Computed values

Task: estimate the r²SCAN result for an La atom inserted into amorphous Zn2SiO4 (in charge state +3, mean value across supercells) (remark: a learned potential made the glass).
Answer: q_Bader(La) at the migration saddle 2.25 e, M_tot at the migration TS 0.0 Bohr magnetons, nearest-neighbor distance of La at the transition state of migration 2.31 Å and transition-state strain energy of the glass matrix for migration 6.87 eV

Q: What does r²SCAN give for an La atom inserted into amorphous Cu50Zr50 (initial guess: largest voids, structure relaxed, mean across sites) (remark: a learned potential made the glass)?
A: The Bader effective charge of La at its stable site, positive for electron loss is 0.78 e, the Bader volume of La at its equilibrium site is 22.3 Å³, the atomic magnetic moment of La at a local energy minimum is 0 Bohr magnetons and the shortest La–X distance (X = any atom), relaxed geometry is 2.77 Å.